Simulation summary

According to EAM (force field), CoNiPd2 in P2/m, No. 10 (remark: without LO-TO splitting) has an ω_max(Γ) of 262 cm^-1.